DFT results

Calculations on tetragonal CsPbFBr2 [P4/mmm] with LDA yield a V/N of 32.2 A^3/atom.

Calculations on monoclinic TiSn3S4Se4 [Cm] (+3% [100] uniaxial strain) with r²SCAN yield a longest center-to-vertex distance in the Ti coordination polyhedron of 2.695 angstrom and an avg. transverse strain εT of -0.723 %.

Calculations on monoclinic SnGe2N4 [P2_1/m] (biaxially strained by -1.5% in the (100) plane, cell otherwise fixed) with PBEsol yield an energy difference ΔE with respect to the unstrained lattice of 7.645 meV per atom and a mean in-plane stress (negative in compression) of -5.832 GPa.

Calculations on ScGaN2 [Pna21] with PBE (remark: doubtful: it includes the strain energy of another functional's geometry) yield a formation energy from the elements of -0.97 eV atom⁻¹.

With PBEsol, we obtain for cubic Ni7Au [Fm-3m] (+4.5% [110]/[001] shear strain) an average nearest-neighbor distance of 2.478 angstrom, a shortest Ni–X distance (X in the first shell) of 2.478 angstrom and a longest center-to-vertex distance in the Ni coordination polyhedron of 2.558 angstrom.

With PBE, we obtain for tetragonal Ga2AsBi [P-4m2] (under biaxial strain of -1.5% in the (110) plane) (remark: without LO-TO splitting) a highest phonon wavenumber at q = 0 (without LO–TO splitting) of 211 cm-1.

With r²SCAN, we obtain for monoclinic GeSi2O6 [C2] (under biaxial strain of -1% in the (001) plane) an energy difference ΔE with respect to the unstrained lattice of 1.041 meV per atom and a mean in-plane stress (negative in compression) of -0.877 GPa.

With HSE06@PBE, we obtain for monoclinic ordered Ge0.2Si0.8C [Cm] a calculated VBM–CBM gap of 2.32 eV.

With PBE, we obtain for cubic ordered Sr0.5Ca0.5ZrO3 [Fm-3m] a calculated VBM–CBM gap of 3.30 eV.

Calculations on epsilon-Ti2N [P42/mnm] with rSCAN yield an electronic density of states near the Fermi level (within about 0.2 eV) of 0.463 states/eV per atom.

With PBE+D3(BJ), we obtain for orthorhombic SbI4 [Imma] an a of 8.410 angstrom, a unit-cell edge length b of 8.535 angstrom, a lattice parameter c of 10.70 angstrom, a D_calc of 5.441 g/cm³ and an average nearest-neighbor distance of 3.011 angstrom.

With r2SCAN+D3(BJ), we obtain for NbMoReWS8 [Pmm2] (-1% biaxial strain in the (010) plane) a V/N of 17.6 A^3/atom.

Calculations on K2TaSbO6 [P4/mmm] (at 4 GPa) with PET-OMAD-S (machine-learned potential) yield a V/N of 12.4 A^3/atom.

Calculations on cubic Ba2AsTaO6 [Fm-3m] with MACE-MPA-0 (machine-learned potential) yield a compression modulus of 140 GPa.

Calculations on hexagonal NbWSi [P-62m] with PBE yield a formation energy from the elements of -0.44 eV atom⁻¹.

With LDA, we obtain for OsRu3B8 [Amm2] a V/N of 8.7 A^3/atom.

Calculations on rhombohedral ScRuFe2O6 [R3] with PBEsol yield an a of 5.043 angstrom, a lattice parameter c of 14.12 angstrom, a D_calc of 5.667 g/cm³, an average nearest-neighbor distance of 1.950 angstrom, a shortest O–X distance (X in the first shell) of 1.903 angstrom and a longest center-to-vertex distance in the O coordination polyhedron of 2.167 angstrom.

Calculations on C15 NbCo2 (biaxially strained by +2% in the (001) plane, cell otherwise fixed) with PBEsol yield an electronic density of states near the Fermi level (within about 0.2 eV) of 1.749 states/eV per atom.

Calculations on monoclinic ordered PtS0.5SeTe0.5 [Pm] (under biaxial strain of -3.6% in the (100) plane) with PBE yield an electronic density of states near the Fermi level (within about 0.2 eV) of 0.243 states/eV per atom.

With PET-MAD-S 1.6 (machine-learned potential), we obtain for cubic BiSb [F-43m] a formation energy from the elements of 0.35 eV atom⁻¹.

With PBE, we obtain for orthorhombic Cs2PbSnI6 [Pmc2_1] (under biaxial strain of -0.75% in the (001) plane) (remark: doubtful) a hole conductivity effective mass (directional harmonic mean) of 0.667 m_e.

Calculations on GaB4N3As2 [R3m] with PBEsol yield a formation energy from the elements of -0.12 eV atom⁻¹.

Calculations on AuCd-type MoPt with TPSS (remark: doubtful: it includes the strain energy of another functional's geometry) yield a formation energy from the elements of -0.33 eV atom⁻¹.

Calculations on monoclinic ordered SrGa1.5Al2.5 [P2] (pressure: 4 GPa) with PBE+D3(BJ) yield a V/N of 19.9 A^3/atom.